Computed values

Compound	Space group	Case	Functional	Remark	Magnetic moment [Bohr magnetons per atom]
orthorhombic Ag₂Au₈Ni₅	Pnnm	-	PBE	-	0.01
PdPt2Ni	Pmmm	-	optB88-vdW	-	0.36
orthorhombic Mn₂K₂F₇	Imma	-	r2SCAN	-	0.82
rhombohedral Al₂BiTiO₆	R3	on the lattice of TiBiFe2O6	PBE	-	0.10
LaGdO2Se	P3m1	on the lattice of LaGdO2S	HSE06	-	1.40
cubic NiMn₃N	Pm3̄m	-	revPBE	-	1.48
orthorhombic CoPt₂Fe	Pmmm	-	PBE	-	1.40
FePtPdNi	Pmmm	-	r2SCAN	-	1.26
orthorhombic Ti₂MoZrO₈	C222	-	LAK	-	0.17
trigonal CoCu	P3̄m1	on the lattice of RhCo	PBEsol	-	0.00
tetragonal TaFeBa₂O₆	P4/mmm	-1% biaxial strain in the (001) plane	rev-vdW-DF2+U	not the ground state	0.50
tetragonal Fe₅Sc₃C₂	P4/mbm	-	PBE	-	0.22
monoclinic Fe₇IrO₁₂	C2/m	-	r2SCAN	-	1.55
monoclinic FeNa₄O₃	Cc	spins alternating (001) planes	HSE06	-	0.00
hexagonal AlTa₈TiC₆	P6̄m2	-	PBE	-	0.02
tetragonal Pd₅CoFe₂	P4/mmm	-	WC	-	1.21
tetragonal NiCo₂Mn	P4mm	-	WC	-	1.10
orthorhombic CoLa₃O₆	Cmc2₁	-	PBE+U	-	0.40
NaLiV4O8	F-43m	-	PBE	-	0.42
monoclinic VHfO₄	P2₁	-	HSE06	-	0.17
rhombohedral NiCrTi₂O₆	R3	-	r2SCAN	-	0.20
orthorhombic TiNbTaHfO₈	Cmm2	-	BLYP	-	0.13
cubic VNa₈P₄	Fd3̄m	-	PBE	-	0.08
VWTe₄	-	two-dimensional structure	HSEsol	-	0.17